Calculated properties

InSb5Te9 in P31m was studied in r²SCAN+D3(BJ), where its enthalpy of mixing ΔH_mix from the P-3m1 end members Sb2Te3 and In2Te3 equals -6.161 meV atom⁻¹.